DFT results

MACE-MPA-0 (machine-learned potential) run on BaTiV2O8 in C2/m, #12, (110) facet, 14.1 Å film finished: γ_surf = 1.01 J/m2